| compound | symmetry | method | formation enthalpy [eV per atom] |
|---|---|---|---|
| Zr2W3Cr | R-3m | PET-OMat-S (machine-learned potential) | -0.10 |